PBEsol on HSE06 geometries predicts that a S_{N}-Ge_{Al} pair in wurtzite AlN (charge -1, spin 1/2, about Cs symmetry, nucleus: N with 4 Al at 1.86 to 1.91 Å, 3.16 Å from the atom with the most spin) has an isotropic hyperfine parameter A_iso of ¹⁴N of 18.9 MHz, a ¹⁴N dipolar HFCC A_dip (A∥ = A_iso + 2A_dip) of 1.35 MHz, a ¹⁴N nuclear quadrupole coupling constant of -0.23 MHz and a local spin population from Voronoi analysis of 0.040 electrons.